crystal  space group  case  theory  remark  calculated band gap [eV]
Au2 Ge2 Y1  I4/mmm  -  HSEsol  -  0.00
Ba1 Br1 I1 O4  Aea2  -  vdW-DF-C09  doubtful: it relaxed to a cell whose proportions differ from the given one's by over 8%  0.65
TiHfS3Se  P3m1  -  r²SCAN+rVV10+SOC  doubtful: the gap is so narrow that the bands may be crossed or inverted  0.12
Mg2RuSn  P63/mmc  on the lattice of Mg2RuGa  vdW-DF2  -  0.00
GaAlPSb  Pmm2  -  DFT-HSE06  -  0.96
Ca2CdBi2  Cmc21  -  TASK  -  0.75
PbTi2O5  Pmmn  at 3 GPa  DFT (LDA)  -  1.91
magnesium chromate (MgCrO4)  P21/c  -  DFT-HSE06  -  4.39
KLiS  P4/nmm  -  DD-r²SCANH  -  5.27
Cu2 Ge1 Hg1 Se2 Te2  Fmm2  +1.6% biaxial strain in the (010) plane  vdW-DF3-opt2  -  0.00
Nb7Pt  I4/mmm  on the lattice of V7Pt  DFT-PBEsol  -  0.00
ordered Mg0.5Zn0.5GeAs2  Pc  -  DFT-HSE06  -  1.21
GaAl2NP2  Imm2  -  DFT-HSE06  -  1.37
Br2 I2 Sn1  C2/c  at 4.5 GPa  r²SCAN+D3(BJ)  -  1.87
ordered HfS1.5Se0.5  Pm  -0.75% biaxial strain in the (100) plane  HLE17  -  1.09
tetragonal silicon disulfide  -  -1.6% biaxial strain in the (001) plane  DFT (LDA)  -  2.29